Computed values

Task: estimate the r2SCAN result for Cu at infinite dilution in TiMoRe$_{2}$ [Fm$\bar{3}$m, cubic].
Answer: dissolution energy of copper 0.76 eV, enthalpy of solution of Cu at saturation 0.76 eV, volume change per Cu solute atom -1.7 Å³ and solution enthalpy difference (at saturation minus from the element) 0.00 eV

Q: What does a learned potential, on a structure that the potential relaxed and DFT didn't give for K$_{3}$Hg$_{2}$VTe$_{6}$ [I4/mcm, tetragonal]?
A: The MLIP-relaxed volume (no DFT relaxation) is 32.11 Å3/atom, the energy of formation ΔE$_{f}$ from a machine-learned interatomic potential at the geometry optimized with that potential rather than DFT is -0.584 eV/atom and the energy relative to competing phases from a machine-learning potential, on a geometry optimized with the potential but not with DFT is 86 meV atom⁻¹.

Task: estimate the r2SCAN result for BaPt$_{5}$ [P6/mmm, hexagonal].
Answer: bulk modulus B$_{0}$ 165 GPa

Q: What does r2SCAN give for Zn2(N3)N [Pna21]?
A: The calculated density is 4.11 g/cm3, the signed distance to the hull of all other phases (positive above) is 212 meV atom⁻¹ and the cohesive energy is 3.49 eV/atom.

Task: estimate the r2SCAN result for the (001) surface of Ag2SiO3 [C2/c].
Answer: VBM depth below vacuum 5.6 eV

Q: What does HSE06 give for GeSiO$_{4}$ [C2, monoclinic]?
A: The calculated energy gap is 6.1 eV.

Q: What does r2SCAN+U give for FeAl$_{8}$(AsO$_{4}$)$_{9}$ [C2, monoclinic]?
A: The formation energy per atom is -2.2 eV/atom.

Q: What does HSE06 with spin-orbit coupling give for CaAg$_{2}$SiS$_{4}$ [I222, orthorhombic]?
A: The calculated energy gap is 1.4 eV.

Task: estimate the r2SCAN result for the (10-13) surface of Co3Be2Al [P-3m1] (no spin).
Answer: workfunction 4.7 eV

Task: estimate the r2SCAN result for Ti$_{4}$GeO$_{10}$ [I4$_{1}$/a, tetragonal].
Answer: calculated density 4.18 g/cm3, signed distance to the hull of all other phases (positive above) 20 meV atom⁻¹ and cohesive energy 6.41 eV/atom

Q: What does derived from HSE06, and from the study of doping limits (r2SCAN+rVV10, against HSE06's band edges) give for CdI2-type GeI2 [P-3m1]?
A: The width of the Fermi-level window between the doping limits is 0.86 eV.

Task: estimate the r2SCAN result for the (10-10) surface of LaSeF [P63/mmc].
Answer: E$_{surf}$ 0.6 J/m2

Task: estimate the r2SCAN+U result for Cu$_{3}$Ga$_{2}$W$_{2}$O$_{12}$ [Pn$\bar{3}$, cubic].
Answer: bulk modulus B$_{0}$ 223 GPa

Q: What does r2SCAN+rVV10 give for TlZn$_{8}$Te$_{6}$Se$_{3}$ [P1, triclinic] (spin-restricted)?
A: The cell volume per atom is 27 Å3/atom.

Q: What does r2SCAN give for MgNb$_{12}$InSi$_{4}$C$_{6}$ [P$\bar{6}$, hexagonal]?
A: The formation energy per atom is -0.5 eV/atom.

Q: What does HSE06 give for KNa(HNO3)4(NO3)2 [P1]?
A: The calculated energy gap is 4.9 eV.